Computed values

Ge1 S4 Te1 (Cmmm, orthorhombic) was studied in MACE-MPA-0 (machine-learned potential), where its formation energy equals 0.1 eV per atom.

Within rev-vdW-DF2, Mo1 Re1 S2 Se2 (P3m1, trigonal) is found to have a formation energy of -0.5 eV per atom.

Within PBE+rVV10L, O5 Ru1 W1 (Amm2, orthorhombic) (remark: doubtful: it includes the strain energy of another functional's geometry) is found to have a formation energy of -1.6 eV per atom.

In experiments on GeO2 (P3221), the formation enthalpy is -551 kJ/mol (hexagonal, 298 K). Within PBEsol, α-quartz germanium(IV) oxide (P3_221, trigonal) is found to have a formation energy of -1.7 eV per atom.

Within PBE, Cd5 Mg1 S3 Se3 (Pm, monoclinic) (remark: doubtful: it includes the strain energy of another functional's geometry) is found to have a formation energy of -0.7 eV per atom.

Co1 Si1 W1 (Pnma, orthorhombic) was studied in PBE, where its formation energy equals -0.4 eV per atom.

Hf1 N1 W1 (Cm, monoclinic) was studied in PET-MAD-S 1.6 (machine-learned potential), where its formation energy equals -0.9 eV per atom.

Within SevenNet-0 (machine-learned potential), H1 Li1 Nb2 O6 (R3, rhombohedral) is found to have a formation energy of -2.1 eV per atom.

KLaHf2O6 (Pmm2) was studied in PBE, where its formation energy equals -3.3 eV per atom.

Hf2ZrO6 (P-3m1) was studied in PBEsol, where its formation energy equals -3.6 eV per atom.

Measurements on PbSO3 (phase not stated) find a formation enthalpy of -669.9 kJ/mol (298 K). Within SevenNet-0 (machine-learned potential), PbSO3 (P21/m) is found to have a formation energy of -1.3 eV per atom.

A two-dimensional structure of Bi2 Pb1 Te4 was studied in vdW-DF-C09, where its formation energy equals -0.2 eV per atom.

Within PBE+D3(BJ), Ag1 Au1 Cl1 I1 (Pmm2, orthorhombic) is found to have a formation energy of -0.2 eV per atom.

In the lab, SiO2 (amorphous, vitreous) shows a formation enthalpy of -903.49 kJ/mol (298 K). Within PBEsol, silicon(IV) oxide (I4_1/amd, tetragonal) (remark: doubtful: it includes the strain energy of another functional's geometry) is found to have a formation energy of -2.7 eV per atom.

ScBN2 (P-6m2) was studied in rev-vdW-DF2, where its formation energy equals 0.2 eV per atom.

Within PBEsol, Se5 Ta1 V1 (I4mm, tetragonal) (remark: doubtful) is found to have a formation energy of -0.2 eV per atom.